First-principles data

MoO2Cl2 adsorbed on fluorinated bixbyite In2O3(111) with 10.1 F per nm², adsorbed without dissociation, 0.56/nm² / rev-vdW-DF2//r²SCAN+rVV10 (remark: not checked against measurements; one of several forms of this termination; at best metastable, as a reacted form is lower in r2SCAN+rVV10) / adsorbate binding energy Eb (more negative = stronger binding): -1.19 eV
Mo(PhEt)2 adsorbed on Mo(321) precovered with 7.8 O per nm², 1.67 nm² cell, PhEt: ethylbenzene / rev-vdW-DF2 (remark: this method missed its lab check on clean surfaces; a pose with a barely broken bond is lower; an adsorbate's ring lies on the surface, and has nearly left its metal; an adsorbed state may be short-lived) / adsorption energy ΔE_ads (exothermic negative): -2.48 eV
O2 adsorbed on Ru(0001) precovered with 1.3 hfac per nm², 1.59 nm² cell, hfac: hexafluoroacetylacetonate / RPBE//rev-vdW-DF2 (remark: the same calculation in rev-vdW-DF2 missed its lab check on clean surfaces; an adsorbed state may be short-lived; it may split as it lands) / adsorption energy ΔE_ads (exothermic negative): -1.34 eV
Rh(C2H4)2(acac) adsorbed on Rh(111) precovered with 15.9 Zn per nm², 1.57 nm² cell, acac: acetylacetonate / rev-vdW-DF2 (remark: this method missed its lab check on clean surfaces) / adsorption energy ΔE_ads (exothermic negative): -0.80 eV
SiH3CH3 adsorbed on the Ru/Si-terminated (110) facet of RuSi with CsCl-type structure at an Cl precoverage of 7.2 per nm², slab cell with a surface area of 0.97 nm² / rev-vdW-DF2 (remark: this method missed its lab check on clean surfaces; the layer rearranges into a higher form than its reference, and a lower one may exist) / adsorption energy ΔE_ads (exothermic negative): -1.01 eV